Within r2SCAN meta-GGA, Al2Ge2O7 in C2/c, monoclinic is found to have a mean Bader basin volume V_Bader of Al of 3.4 Å³, a mean Bader basin volume V_Bader of Ge of 7.3 Å³ and a mean Bader basin volume V_Bader of O of 14.9 Å³.
InPF6 in R-3m, rhombohedral was studied in r2SCAN meta-GGA, where its mean Bader basin volume V_Bader of In equals 29.7 Å³, its mean Bader basin volume V_Bader of P equals 2.2 Å³ and its mean Bader basin volume V_Bader of F equals 14.6 Å³.
Ta6ScCl18 in R-3, rhombohedral was studied in r2SCAN meta-GGA, where its mean Bader basin volume V_Bader of Sc equals 9.9 Å³, its mean Bader basin volume V_Bader of Ta equals 13.7 Å³ and its mean Bader basin volume V_Bader of Cl equals 27.4 Å³.
Within r2SCAN+rVV10, C16H15N3O3S in P-1, triclinic is found to have a mean Bader basin volume V_Bader of C of 10.0 Å³, a mean Bader basin volume V_Bader of H of 6.2 Å³, a mean Bader basin volume V_Bader of O of 17.1 Å³, a mean Bader basin volume V_Bader of N of 13.4 Å³ and a mean Bader basin volume V_Bader of S of 5.4 Å³.